Q: What does r2SCAN+rVV10 give for monolayer WSe2 supported by a polar CuBiP2Se6 monolayer (1×1 polar layer strained to the 2×2 WSe2 lattice, with its polarization and copper side toward the overlayer) (remark: not checked against measurements)?
A: The energy of the highest WSe2 valence state with respect to the vacuum underneath the polar layer is -5.650 eV, the conduction band edge difference (WSe2 minus polar layer) is 0.355 eV and the E_CB of WSe2 on the vacuum scale (zero in the vacuum beneath the polar layer) is -3.956 eV.